Q: What does HSE06 ΔSCF on r²SCAN+rVV10 geometries give for a surface Al atom (bonded to 5 O, and to O of the adsorbate; 2.0 Å below the adsorbate-free surface's top heavy atom) beside intact adsorbed MeCHO on amorphous Al$_2$O$_3$ surface at a coverage of 7.2 OH per nm² (adsorbate coverage of 0.90 per nm²) (remark: one small patch, and a learned potential made the glass; the surface is metastable, as it has a lower form; at best metastable, as a reacted form is lower)?
A: The binding energy offset of the aluminum 2p3/2 photoemission peak from the substrate's own peak is 0.69 eV.

Q: What does RPBE ΔSCF on r²SCAN+rVV10 geometries give for a surface Al atom (bonded to 6 Ni and 4 Al, and to Ga of the adsorbate; 0.1 Å above the adsorbate-free surface's top heavy atom) beside intact adsorbed GaEt3 on bare NiAl(110) (coverage 1.08 per nm²) (remark: its lab check passed, but had no case like this; at best metastable, as a reacted form is lower)?
A: The binding energy offset of the aluminum 2p3/2 photoemission peak from the substrate's own peak is 0.33 eV.

Q: What does r²SCAN ΔSCF on r²SCAN+rVV10 geometries give for a surface Al atom (bonded to 3 N, and to N of the adsorbate; 0.1 Å below the adsorbate-free surface's top heavy atom) beside intact adsorbed NF3 on bare AlN(10-10) (coverage 1.08 per nm²) (remark: its lab check passed, but had no case like this; at best metastable, as a reacted form is lower)?
A: The binding energy offset of the aluminum 2p3/2 photoemission peak from the substrate's own peak is 0.79 eV, the initial-state component of the Al 2p3/2 binding energy shift with respect to the substrate line is 0.58 eV and the final-state component of the Al 2p3/2 CLS (referenced to the substrate line) is 0.21 eV.

Q: What does r²SCAN ΔSCF on r²SCAN+rVV10 geometries give for a surface Al atom (bonded to 6 Ru and 2 Al, and to N and Si of the adsorbate; 0.2 Å above the adsorbate-free surface's top heavy atom) beside reacted SiH3(NMe2) (split into C2H7NSi (on Al and Ru) and 2 × H (on Ru)) on clean RuAl(110) (adsorbate coverage of 1.00 per nm²) (remark: its lab check passed, but had no case like this; other products may be lower)?
A: The binding energy offset of the aluminum 2p3/2 photoemission peak from the substrate's own peak is 0.64 eV, the initial-state component of the Al 2p3/2 binding energy shift with respect to the substrate line is 0.70 eV and the final-state component of the Al 2p3/2 CLS (referenced to the substrate line) is -0.06 eV.